Calculated properties

HSE06 hybrid DFT predicts that trigonal HgMg<sub>2</sub>Rb<sub>3</sub>Cl<sub>9</sub> (space group #164) has a calculated minimum direct band gap of 3.57 eV, a calculated band-gap energy (incl. SOC) of 3.48 eV and a calculated lowest direct bandgap including spin-orbit interaction of 3.53 eV. r2SCAN meta-GGA gives CoNi3Si4 (space group P21/m) a mean atoms-in-molecules (AIM) basin volume for Co of 12.0 Å³, a mean atoms-in-molecules (AIM) basin volume for Ni of 12.0 Å³ and a mean atoms-in-molecules (AIM) basin volume for Si of 11.6 Å³. r2SCAN meta-GGA gives Pu2Pd2In (space group P4/mbm) a total DOS at the Fermi energy calculated with SOC of 1.09 per eV per atom. r2SCAN+rVV10 gives monoclinic VNi<sub>2</sub>TeSe<sub>2</sub> (space group #11) a highest spin moment in any atom-centred sphere of 1.05 μ_B. r2SCAN meta-GGA gives LuCuS2 (space group Pnma) a mean atoms-in-molecules (AIM) basin volume for Lu of 13.6 Å³, a mean atoms-in-molecules (AIM) basin volume for Cu of 13.2 Å³ and a mean atoms-in-molecules (AIM) basin volume for S of 26.0 Å³. r2SCAN meta-GGA predicts that tetragonal Ga<sub>2</sub>ZnCu<sub>5</sub> (space group #123) has an interband ε<sub>2</sub> at 3 eV of 14 and an interband ε<sub>2</sub> at 5 eV of 6.9. r2SCAN+U shifted to the HSE06 gap predicts that Bi2NiRuO6 (space group P21/c) has a long-wavelength index of refraction of 2.65, an optical dielectric constant of 7.04, a 589 nm refractive index of 3.25, a long-wavelength refractive-index anisotropy of 0.078, a double refraction for 589 nm light of 0.319 and a direct absorption onset at α = 1 μm⁻¹ of 2.04 eV. r2SCAN meta-GGA gives tetragonal Co<sub>3</sub>MgSc<sub>4</sub> (space group #123) a reflectance at 450 nm of 50 %, a reflectance at 550 nm of 47 %, a reflectance at 633 nm of 46 % and a reflectance at 650 nm of 46 %. r2SCAN meta-GGA predicts that tetragonal InPd<sub>12</sub>Sc<sub>3</sub> (space group #123) has a number of 5p electrons per indium atom in filled states of 1.9 and an occupied In 5p band center relative to the Fermi level of -3.69 eV. r2SCAN meta-GGA gives tetragonal FeSc<sub>2</sub>GeC (space group #123) a number of 3d electrons per scandium atom in filled states of 1.8, an occupied Sc 3d band center relative to the Fermi level of -2.68 eV, a number of 3d electrons per iron atom in filled states of 6.6, an occupied Fe 3d band center relative to the Fermi level of -2.84 eV, a number of 4s electrons per germanium atom in filled states of 1.5 and an occupied Ge 4s band center relative to the Fermi level of -8.81 eV. r2SCAN meta-GGA predicts that monoclinic NaH<sub>2</sub>PO<sub>4</sub> (space group #14) has a calculated minimum direct band gap of 6.16 eV. r2SCAN+U+rVV10 gives triclinic MnTlLi<sub>2</sub>Cl<sub>6</sub> (space group #2) a mean atomic volume of 24.8 Å³ per atom. r2SCAN meta-GGA gives Ti3MnRh2Al3 (space group P-62m) a bare Drude plasma energy of 2.64 eV, a minimum unscreened ħω_p over polarizations of 2.39 eV, an energy of the lowest plasmon mode of 16.60 eV, a total solar absorptance of an opaque surface of 46 %, a daylight transmittance of a 10 nm film of 15 % and a hyperbolic bandwidth of 0.00 eV. r2SCAN meta-GGA gives hexagonal Zr<sub>2</sub>Si (space group #189) an intraband plasma frequency of 2.72 eV, a r.m.s. Fermi speed of 3.26 ×10⁵ m/s, a ρλ of 23.5 ×10⁻¹⁶ Ω m², a lowest Drude plasma frequency of 1.77 eV, a max. plasma freq. of 3.99 eV and a ρ<sub>0λ</sub> along the best axis of 11.1 ×10⁻¹⁶ Ω m². r2SCAN meta-GGA predicts that monoclinic PuSc<sub>2</sub>Na<sub>3</sub>Se<sub>6</sub> (space group #12) has a μ<sub>0M</sub> of 0.20 T. r2SCAN+rVV10 predicts that BaAgInTe3 (space group P21/m) has a mean atoms-in-molecules (AIM) basin volume for Ag of 20.6 Å³, a mean atoms-in-molecules (AIM) basin volume for Ba of 28.6 Å³, a mean atoms-in-molecules (AIM) basin volume for In of 19.8 Å³ and a mean atoms-in-molecules (AIM) basin volume for Te of 41.7 Å³. r2SCAN meta-GGA predicts that monoclinic SnAu<sub>11</sub>Ca (space group #12) has a CIE 1976 lightness of 86, a CIELAB red-green coordinate a* of 0.00, a CIE b* of 14 and a metric chroma C*<sub>ab</sub> of 14. r2SCAN meta-GGA gives K2La2Ti3O10 (space group I4/mmm) a m*<sub>DOS</sub> (electrons) of 1.2 mₑ, an effective conduction band density of states (300 K) of 3.2e+19 cm⁻³, an energy difference between the first and second conduction bands of 0.38 eV, an effective hole mass of 3.3 mₑ, a valence band DOS mass of 8.1 mₑ and an effective density of states at the valence band edge at 300 K of 5.8e+20 cm⁻³. HSE06 hybrid DFT predicts that triclinic C<sub>8</sub>H<sub>5</sub>Cl<sub>2</sub>NO<sub>2</sub>S<sub>4</sub> (space group #2) has a calculated minimum direct band gap of 2.98 eV and a calculated band-gap energy (incl. SOC) of 2.97 eV. r2SCAN meta-GGA gives tetragonal Sn<sub>3</sub>InAg<sub>4</sub>La<sub>2</sub> (space group #115) a shear modulus of elasticity of 27.5 GPa, a Young's modulus of 73.3 GPa, a Poisson ratio of 0.33, a mass per unit volume of 8.01 g/cm³, a hydrostatic bulk modulus of 72.7 GPa and an elastic anisotropy index Aᵁ of 0.32. r2SCAN+rVV10 predicts that orthorhombic CuBiLa<sub>2</sub>Se<sub>5</sub> (space group #36) has a m*<sub>h</sub>,a of 0.49 mₑ, a hole mass parallel to the c-axis of 1.1 mₑ and a m<sub>h</sub>* along b of 21 mₑ. r2SCAN+rVV10 gives monoclinic PuSr<sub>2</sub>Cl<sub>8</sub> (space group #12) a magnetic moment of 0.36 μB/atom. HSE06 hybrid DFT predicts that tetragonal Pt<sub>2</sub>SrO<sub>4</sub> (space group #88) has a calculated band-gap energy (incl. SOC) of 0.00 eV. r2SCAN meta-GGA gives ScHf2Ni9 (space group P4/mmm) a mean atomic volume of 12.5 Å³ per atom.